RPBE run on Si dangling bond with two Si and one O back bonds near the Si(001)/Al₂O₃ interface, 0.6 Å into the Si from interface 1, the upper (001) face of Si against Al2O3, total charge 0, reaction: Si-H + HF → Si-F + H2 (remark: one path at one site in one model; not checked against measurements) finished: forward barrier = 1.41 eV, reverse barrier = 1.24 eV, reaction energy (final less initial state) = 0.17 eV
HISS run on a regular As-As bond near the interface of Al2O3 on As-terminated In0.5Ga0.5As(001), 1.2 Å into the In0.5Ga0.5As from interface 2, the lower As-terminated (001) face of In0.5Ga0.5As against Al2O3, total charge 0, reaction: As-As + H2O → As-OH + H-As (remark: one path at one site in one model; an end point may not be fully relaxed; more than one step, with one saddle converged; the path dips below its start; not checked against measurements) finished: forward barrier = 0.71 eV
HISS run on dangling bond of Si3≡C• type near the SiO₂/4H-SiC(11̄00) interface, 0.2 Å into the 4H-SiC from interface 1, total charge 0, reaction: C• + H2 → C-H + H (remark: one path at one site in one model; the same calculation in HSE06 missed its lab check) finished: forward barrier = 0.58 eV, reverse barrier = 0.59 eV, reaction energy (final less initial state) = 0.00 eV
HISS run on vacant O site near the boundary between non-crystalline Al₂O₃ and non-crystalline InGa₃Zn₂O₈, 1.2 Å into the amorphous Al2O3 from interface 1, total charge +2, reaction: H in the O vacancy + H on a nearby anion → the vacancy + H2 (remark: one path at one site in one model; may include a change elsewhere in the stack; not checked against measurements) finished: forward barrier = 1.83 eV, reverse barrier = 0.68 eV, reaction energy (final less initial state) = 1.16 eV
r2SCAN run on vacant O site near the boundary between non-crystalline Al₂O₃ and non-crystalline SiO₂, 6.1 Å into the amorphous SiO2 from interface 1, total charge 0, reaction: among the atoms of Si-Si + H2, a step that breaks H-H and forms Si-H and Si-H (remark: one path at one site in one model; a more direct path may be much lower; may include a change elsewhere in the stack; not checked against measurements) finished: forward barrier = 1.02 eV, reverse barrier = 3.98 eV
HISS run on oxygen vacancy (V_O) in the vicinity of the Si₄O₅N₂/Si(001) interface, 4.7 Å into the amorphous Si4O5N2 from interface 1, total charge 0, reaction: among the atoms of Si-Si + a free H atom, a step that forms Si-H (remark: one path at one site in one model; a more direct path may be much lower; the start was held apart, and is no minimum; a doubtful saddle; no saddle lies above both ends; not checked against measurements) finished: forward barrier = 0.00 eV
HISS run on intact Si–O bond near the amorphous SiO₂/amorphous InGaZnO₄ interface, 0.4 Å into the amorphous InGaZnO4 from interface 1, total charge 0, reaction: Si-O + H2 → Si-H + H-O (remark: one path at one site in one model; not checked against measurements) finished: forward barrier = 1.89 eV, reverse barrier = 1.93 eV, reaction energy (final less initial state) = -0.04 eV
RPBE run on a Si dangling bond (backed by two Ge and one O) near the interface of HfO2/SiO2 on Si0.75Ge0.25(001) strained to Si, 0.4 Å into the Si0.75Ge0.25 from interface 4, the lower (001) face of Si0.75Ge0.25 against SiO2, total charge 0, reaction: among the atoms of Si-Cl + H2O, a step that breaks Si-Cl and forms Si-O, Hf-Cl and Cl-H (remark: one path at one site in one model; a more direct path may be much lower; the reactants have a lower arrangement; not checked against measurements) finished: forward barrier = 0.15 eV
HISS run on vacant O site near the boundary between non-crystalline HfO₂ and non-crystalline Al₂O₃, 1.9 Å into the amorphous HfO2 from interface 1, total charge +2, reaction: H in the O vacancy + H on a nearby anion → the vacancy + H2 (remark: one path at one site in one model; the reactants have a lower arrangement; not checked against measurements) finished: forward barrier = 0.84 eV, reaction energy (final less initial state) = -1.91 eV
r2SCAN+rVV10 run on regular Al-O bond near the interface of Al2O3 on Al0.25Ga0.75N(0001), 1.6 Å into the amorphous Al2O3 from interface 1, the Ga face, (0001), of Al0.25Ga0.75N against Al2O3, total charge 0, reaction: among the atoms of Al-O + HF, a step that breaks O-Al, Al-F, O-H and Al-F and forms O-H, O-Al, Al-F and Al-F (remark: one path at one site in one model; a more direct path may be much lower; not checked against measurements) finished: forward barrier = 2.49 eV, reverse barrier = 0.30 eV
HSE06 run on near-interface Si dangling bond with three Si back-bonds at HfO₂/Si(001), 0.7 Å into the Si from interface 2, the lower (001) face of Si against HfO2, total charge +1, reaction: Si-H + H on an anion → bare Si + H2 (remark: one path at one site in one model; may include a change elsewhere in the stack; this method missed its lab check) finished: forward barrier = 1.93 eV, reverse barrier = 0.11 eV, reaction energy (final less initial state) = 1.82 eV
HSE06 run on O vacancy in the near-interface region of amorphous Al₂O₃ on (001)-oriented bixbyite In₂O₃, 0.0 Å into the bixbyite In2O3 from interface 1, total charge 0, reaction: the O vacancy + H2 → 2 H on its cations (remark: one path at one site in one model; not checked against measurements) finished: forward barrier = 0.89 eV, reverse barrier = 0.99 eV, reaction energy (final less initial state) = -0.10 eV